Relaxed structures from a DFT study of an O vacancy near the interface of SiO2 on the polar faces of GaN

They can include metastable forms and reference structures, such as a clean host or a free molecule. Learned potentials proposed many of the starting structures, and made any amorphous part.

A reaction's end (Ga79H7N75O72Si33, charge +1), relaxed in HSE06:
266
Lattice="11.4786 0 0 -0.4415 11.4701 0 0.483 -0.349 25.1699" pbc="T T T"
N 2.296 8.853 0.387
N 8.467 7.245 0.504
N 4.581 11.127 0.611
N 9.4 4.22 0.684
N 6.247 4.913 0.699
N 3.265 5.787 0.679
N 0.132 6.515 0.717
N 5.421 8.023 0.741
N 1.9 0.497 0.843
N 1.022 3.503 0.834
N 10.714 9.605 0.824
N 7.721 10.377 0.834
N 10.317 1.217 0.891
N 7.204 1.948 0.874
N 4.125 2.749 0.964
Ga 4.068 9.366 1.23
Ga 8.034 5.469 1.259
Ga 1.876 7.094 1.282
Ga 10.266 7.776 1.265
Ga 7.209 8.578 1.342
Ga 1.031 10.122 1.32
Ga 6.756 0.136 1.382
Ga 3.723 0.91 1.38
Ga 8.985 2.463 1.427
Ga 2.777 4.031 1.408
Ga 11.137 4.774 1.363
Ga 5.021 6.228 1.426
Ga 0.563 1.735 1.502
Ga 5.894 3.211 1.511
Ga 9.452 10.922 1.489
N 8.059 5.518 3.237
N 1.906 7.069 3.244
N 10.255 7.799 3.241
N 4.089 9.337 3.218
N 6.752 0.143 3.334
N 3.682 0.915 3.336
N 2.772 4.009 3.339
N 11.152 4.75 3.311
N 4.995 6.27 3.334
N 7.195 8.56 3.284
N 1.028 10.093 3.269
N 0.586 1.702 3.412
N 8.955 2.463 3.372
N 5.877 3.219 3.417
N 9.419 10.871 3.407
Ga 0.122 6.546 3.91
Ga 8.51 7.283 3.94
Ga 5.419 8.075 3.933
Ga 2.35 8.839 3.94
Ga 10.743 9.567 3.947
Ga 1.912 0.401 3.97
Ga 10.289 1.194 4.024
Ga 7.195 1.922 4.005
Ga 4.089 2.71 3.996
Ga 1.007 3.5 3.991
Ga 9.38 4.262 3.959
Ga 6.328 5.012 3.995
Ga 3.217 5.789 3.959
Ga 7.639 10.341 3.976
Ga 4.547 11.1 3.965
N 1.896 0.397 5.913
N 7.176 1.931 5.934
N 4.08 2.712 5.939
N 1.002 3.48 5.917
N 9.373 4.261 5.903
N 6.31 5.016 5.928
N 3.229 5.778 5.893
N 0.129 6.539 5.871
N 8.507 7.29 5.894
N 5.427 8.066 5.894
N 2.351 8.843 5.89
N 10.749 9.574 5.892
N 7.637 10.339 5.922
N 4.547 11.104 5.919
N 10.287 1.18 5.962
Ga 8.94 2.468 6.536
Ga 11.15 4.746 6.529
Ga 1.906 7.053 6.509
Ga 10.272 7.807 6.538
Ga 9.416 10.835 6.546
Ga 6.758 0.144 6.568
Ga 3.653 0.91 6.553
Ga 0.596 1.689 6.564
Ga 5.86 3.23 6.558
Ga 2.752 4.008 6.558
Ga 8.059 5.524 6.597
Ga 4.987 6.286 6.575
Ga 7.191 8.562 6.572
Ga 4.113 9.326 6.577
Ga 1.016 10.097 6.577
N 1.927 7.053 8.431
N 6.766 0.146 8.518
N 3.644 0.911 8.499
N 0.608 1.677 8.515
N 8.922 2.463 8.458
N 5.845 3.236 8.499
N 2.719 4.018 8.492
N 11.141 4.723 8.467
N 4.99 6.28 8.531
N 10.263 7.807 8.486
N 7.198 8.565 8.531
N 4.128 9.323 8.544
N 1.016 10.101 8.545
N 9.435 10.818 8.49
N 8.034 5.517 8.553
Ga 10.269 1.181 9.011
Ga 0.157 6.527 9.001
Ga 7.165 1.955 9.129
Ga 4.051 2.736 9.062
Ga 9.373 4.228 9.129
Ga 2.333 8.804 9.14
Ga 4.547 11.141 9.122
Ga 1.908 0.404 9.225
Ga 0.976 3.468 9.184
Ga 6.264 4.992 9.242
Ga 3.215 5.78 9.176
Ga 8.512 7.292 9.199
Ga 5.462 8.032 9.206
Ga 10.749 9.551 9.207
Ga 7.674 10.349 9.166
N 10.234 1.19 10.885
N 3.986 2.765 10.943
N 0.217 6.525 10.865
N 7.123 1.96 11.073
N 9.354 4.211 11.063
N 3.225 5.772 11.096
N 2.372 8.807 11.084
N 7.74 10.374 11.111
N 4.533 11.156 11.098
N 0.895 3.436 11.201
N 8.507 7.276 11.174
N 5.482 8.056 11.223
N 10.791 9.491 11.242
N 1.929 0.411 11.278
N 6.214 4.962 11.251
Ga 4.127 9.347 11.465
Ga 11.1 4.848 11.604
Ga 6.797 0.165 11.698
Ga 3.748 1.053 11.731
Ga 0.434 1.579 11.692
Ga 8.921 2.419 11.657
Ga 5.718 3.123 11.718
Ga 10.345 7.601 11.666
Ga 9.538 10.914 11.671
Ga 2.713 4.005 11.782
Ga 8.018 5.454 11.769
Ga 1.891 7.006 11.776
Ga 7.268 8.626 11.883
Ga 1.095 10.038 11.918
Ga 4.908 6.272 11.962
O 10.621 6.041 13.058
O 10.952 0.332 13.173
O 4.879 2.042 13.198
H 2.722 3.941 13.311
H 1.669 6.941 13.289
O 6.631 -0.164 13.435
O 8.939 1.991 13.417
O 8.18 5.304 13.558
O 7.391 8.948 13.674
O 1.489 9.766 13.66
O 4.768 6.378 13.788
Si 9.817 0.928 14.241
Si 9.598 5.574 14.246
Si 7.063 10.365 14.395
O 8.489 11.125 14.731
Si 4.944 2.404 14.805
O 6.04 3.616 14.889
O 3.128 8.05 14.948
O 10.129 4.249 14.975
Si 2.373 9.476 14.958
O 3.543 10.608 15
Si 3.91 6.65 15.129
O 3.484 2.883 15.303
O 2.806 5.457 15.331
O 9.604 6.815 15.287
O 10.57 1.674 15.458
O 5.4 1.183 15.748
O 0.961 3.488 15.693
O 6.106 10.246 15.712
Si 10.873 3.193 15.938
Si 2.478 3.989 15.917
O 7.354 5.817 16.048
Si 4.736 11.063 15.997
Si 6.763 4.289 16.175
O 1.502 9.564 16.303
Si 8.501 6.921 16.448
O 4.766 6.747 16.548
O 7.889 3.274 16.717
O 8.172 8.497 16.681
O 10.474 9.868 16.867
O 5.615 4.411 17.317
O 10.331 3.32 17.479
O 2.638 4.042 17.505
Si 0.466 9.575 17.507
Si 9.001 9.63 17.503
O 4.255 10.783 17.521
O 8.087 10.948 17.707
Si 5.252 5.899 17.861
O 9.092 6.445 17.878
Si 8.804 3.178 18.056
O 0.487 8.139 18.284
O 0.895 10.765 18.545
O 6.575 6.392 18.712
O 8.541 1.8 18.841
Si 2.721 4.818 18.892
O 4.039 5.766 18.922
Si 8.005 0.292 19.018
O 9.373 9.186 19.024
Si 4.888 -0.241 19.059
O 8.345 4.336 19.107
O 1.415 5.74 19.149
Si 8.116 5.942 19.068
O 6.421 0.211 19.22
O 4.015 1.104 19.348
Si 0.96 7.241 19.544
O 2.864 3.617 19.956
O 4.02 9.982 20.047
Si 1.201 -0.199 20.081
O 2.272 7.953 20.163
Si 3.136 2.071 20.298
O 1.691 1.323 20.368
Si 9.438 10.091 20.369
O 8.166 11.074 20.364
O 8.588 6.597 20.464
O 10.702 11.084 20.511
O 11.227 7.096 20.638
Si 2.841 9.258 20.913
O 1.656 10.34 21.045
Si 9.765 7.348 21.283
O 9.485 8.93 21.478
O 4.017 2.29 21.671
O 5.335 0.054 22.405
O 3.14 8.721 22.446
H 4.488 4.082 22.649
Si 4.845 1.506 22.814
O 9.653 6.77 22.827
O 4.913 4.711 23.262
O 2.506 5.673 23.446
O 5.982 2.435 23.515
O 5.48 8.825 23.479
O 9.84 2.277 23.592
O 8.457 4.462 23.601
O 11.188 4.616 23.566
O 0.871 7.853 23.604
O 1.119 1.233 23.748
O 6.97 6.512 23.69
O 7.711 -0.304 23.791
O 8.209 8.638 23.805
Si 2.181 8.754 23.767
O 1.757 10.307 23.805
Ga 5.546 10.596 23.803
O 9.864 10.67 23.809
Ga 6.702 4.114 23.945
Ga 0.755 6.048 23.924
Si 8.521 7.069 23.94
O 3.691 1.167 23.95
Si 9.879 3.808 24.035
Ga 10.854 0.898 24.091
Si 3.932 5.798 24.116
Si 5.66 7.431 24.171
Si 8.413 10.164 24.235
Si 2.335 0.36 24.269
H 7.666 1.561 25.022
H 1.474 3.066 24.987
H 11.14 9.34 24.976
H 4.681 2.392 25.122
